Crystal & Symmetry & Case & Method & E$_{vac}$ − E$_F$ [eV] \\
\hline
Bi2 Co1 Tm6 & P-62m, #189 & (11-20) slab, top layer Tm, then 2 Tm & r2SCAN+rVV10 & 3.2 \\
Be12 Nb1 & I4/mmm, #139 & (100) slab, top layer Be, then Be and 4 Be & r2SCAN & 4.9 \\